DFT results

- Al2BaZn3 (space group #63): DFT (r2SCAN) shear elastic modulus 28 GPa, Young's modulus 71 GPa
- Ga7Mn3 (space group #12): DFT (r2SCAN) atomic volume 16.4 A^3/atom
- Ag2CsPSSe3 (space group #40): DFT (r2SCAN) atomic volume 30.7 A^3/atom
- Cd14SnTe16 (space group I-42m), (101) surface: r2SCAN+rVV10 surface formation energy 0.35 J/m^2
- Au2Br4Cl2Th (space group #136): hybrid DFT (HSE06) calculated VBM–CBM gap 2.65 eV
- S2Ta9 (space group #139): r2SCAN+rVV10 atomic volume 17.4 A^3/atom
- BeCN2 (space group #33), hydrogen interstitial: DFT (r2SCAN) (remark: in a cell of 32 atoms) single-atom hydrogen binding energy in the host -2.59 eV, ΔV on adding one H atom 6.6 Å³
- barite-type lead sulphate: DFT (r2SCAN) atomic volume 13.3 A^3/atom
- (111)-oriented BIn2Pd6 surface (space group #225), slab: large: the study of adsorption in BEEF-vdW (on RPBE's structures) BEEF-vdW ensemble uncertainty in the H adsorption energy 0.10 eV, BEEF-vdW ensemble standard deviation of the CO adsorption energy 0.18 eV, BEEF-vdW error estimate for the adsorption energy of H relative to that of CO 0.12 eV
- Ag3SeTaTe3 (space group #36): DFT (r2SCAN) formation enthalpy -0.33 eV/atom
- RbAlTe2 (space group I4/mcm): r2SCAN+rVV10 ρ_calc 4.53 g/cm^3, formation energy ΔEcp relative to the most competing phases -86 meV/atom, cohesive energy per atom 3.36 eV/atom
- Tl2Te (dithallium telluride) (space group #225): DFT-PBEsol formation enthalpy -0.16 eV/atom [lab value: Tl2Te (C2/c): formation enthalpy = -19.2 kcal/mol (298 K)]